{"compound": "Li substituting for Mo in amorphous Mo2C", "system": "avg. over sites", "method": "PBEsol on r2SCAN geometries", "remark": "not checked against measurements; a learned potential made the glass; only 1 site gave a value; sites were chosen for an easy hop of the host's atom", "binding energy to a neighbouring Mo vacancy (positive if they attract) [eV]": 0.38, "barrier to hop into a neighbouring Mo vacancy [eV]": 0.11, "activation energy of the vacancy hop relative to Mo's own (barrier difference less binding) [eV]": -0.95}